First-principles data

With SCAN+rVV10, we obtain for a sheet of Bi2Sb4STe8 (Cm) (1 layer) (remark: doubtful: it includes the strain energy of another functional's geometry) a ΔH$_{f}$ of -0.07 eV atom⁻¹.